First-principles data

Sr3CdF8 (space group Pm-3m, #221) | PBEsol | directionally averaged hole effective mass (harmonic mean): 3.466 m0 | GH: 31.55 GPa | VRH Young's modulus: 83.77 GPa | frequency of the highest optical mode at Γ in the computed cell: 362.2 cm⁻¹ | formation energy referenced to the Fm-3m phases of CdF2 and SrF2: 17.01 meV per atom | Poisson's ratio (Hill): 0.328
CuAu-ordered InGaP2 (space group P-4m2) | PBEsol | directionally averaged hole effective mass (harmonic mean): 0.159 m0
InGa3P3Sb (space group P1, #1) | LDA (remark: doubtful: the gap is so narrow that the bands may be inverted) | directionally averaged hole effective mass (harmonic mean): 0.090 m0
plumbous iodide (space group Cmce, #64), 2D sheet, layer count 2 | rSCAN (remark: doubtful) | directionally averaged hole effective mass (harmonic mean): 1.092 m0
ordered Hf0.75Zr0.25O2 (space group P21, #4) | PBEsol | directionally averaged hole effective mass (harmonic mean): 3.663 m0 | formation energy referenced to the Pbca phases of HfO2 and ZrO2: 0.683 meV per atom
Ba2BiSbO4Cl2 (space group Amm2, #38) | WC (remark: doubtful) | directionally averaged hole effective mass (harmonic mean): 3.579 m0
PbCdSe2 (space group R-3m, #166) | RPBE | directionally averaged hole effective mass (harmonic mean): 0.421 m0
TlGaSeTe (space group P3m1, #156), 2D sheet, 1 layer thick | PBE+D3(BJ) | directionally averaged hole effective mass (harmonic mean): 3.213 m0
ordered SnS0.5Se1.5 (space group P21/m, #11) | PBE+D3(BJ) (remark: doubtful) | directionally averaged hole effective mass (harmonic mean): 0.683 m0
Mg2SnGeO6 (space group R3, #146) | PBEsol | directionally averaged hole effective mass (harmonic mean): 2.021 m0 | GH: 100.1 GPa | VRH Young's modulus: 253.5 GPa | elastic stiffness constant C11: 324.6 GPa | elastic stiffness constant C12: 124.3 GPa | elastic stiffness constant C13: 108.1 GPa
HfZrTi2O8 (space group P422, #89) | vdW-DF-cx (remark: doubtful) | directionally averaged hole effective mass (harmonic mean): 2.529 m0
InAlO3 (space group R3c) | PBEsol | directionally averaged hole effective mass (harmonic mean): 2.686 m0 | GH: 101.8 GPa | VRH Young's modulus: 257.2 GPa | elastic stiffness constant C11: 376.0 GPa | elastic stiffness constant C12: 155.3 GPa | elastic stiffness constant C13: 92.40 GPa
K2MgZnF6 (space group Fm-3m, #225) | LDA (remark: doubtful) | directionally averaged hole effective mass (harmonic mean): 4.831 m0
PbZnO2 (space group P4mm, #99), 2D sheet, 1 layer thick | rVV10 | directionally averaged hole effective mass (harmonic mean): 0.565 m0
3R-WS2 (space group R3m), sheet, 2 layers | PBE+D3(BJ) | directionally averaged hole effective mass (harmonic mean): 0.884 m0
YGaAlN3 (space group Cm, #8) | r2SCAN | directionally averaged hole effective mass (harmonic mean): 1.176 m0
Al5AsSbP3 (space group Pm, #6) | mBJ | directionally averaged hole effective mass (harmonic mean): 0.411 m0
YGaO3 (space group R-3c, #167) | revPBE | directionally averaged hole effective mass (harmonic mean): 1.074 m0
Ca4AsSbO (space group I4mm, #107) | PBEsol | directionally averaged hole effective mass (harmonic mean): 0.293 m0 | GH: 37.35 GPa | VRH Young's modulus: 90.96 GPa | elastic stiffness constant C11: 116.6 GPa | elastic stiffness constant C12: 28.52 GPa
KScHfSnO6 (space group Pm) | rSCAN (remark: doubtful) | directionally averaged hole effective mass (harmonic mean): 3.652 m0
SrCaSn2O6 (space group Fm-3m, #225) | WC (remark: doubtful) | directionally averaged hole effective mass (harmonic mean): 1.098 m0
CsRbAl2As2O7 (space group Imm2) | r2SCAN (remark: doubtful) | directionally averaged hole effective mass (harmonic mean): 3.080 m0
Na3Cl2Br (space group P-6m2) | PBEsol+D3 | directionally averaged hole effective mass (harmonic mean): 1.035 m0 | GH: 11.41 GPa | VRH Young's modulus: 29.66 GPa | elastic stiffness constant C11: 40.70 GPa | elastic stiffness constant C12: 19.62 GPa
Ge4Bi3SbTe10 (space group Pm) | revPBE | directionally averaged hole effective mass (harmonic mean): 0.395 m0
YSc2AlGa2N6 (space group Pmm2, #25) | PBE | directionally averaged hole effective mass (harmonic mean): 0.535 m0
PbSrSn2O6 (space group P4/mmm, #123) | r2SCAN (remark: doubtful) | directionally averaged hole effective mass (harmonic mean): 1.335 m0
InGaAl6As8 (space group P1, #1) | r2SCAN | directionally averaged hole effective mass (harmonic mean): 0.232 m0
Pb6S5Se (space group C2/m) | LAK (remark: doubtful) | directionally averaged hole effective mass (harmonic mean): 0.184 m0
NaLiS3 (space group Cmc21, #36) | PBEsol | directionally averaged hole effective mass (harmonic mean): 1.314 m0
SnSi2GeO8 (space group P1, #1) | r2SCAN (remark: doubtful) | directionally averaged hole effective mass (harmonic mean): 3.284 m0
NbOBrI (space group C2, #5) | LDA (remark: doubtful) | directionally averaged hole effective mass (harmonic mean): 3.802 m0
Hf2SiGeO8 (space group P-1, #2) | r2SCAN | directionally averaged hole effective mass (harmonic mean): 1.971 m0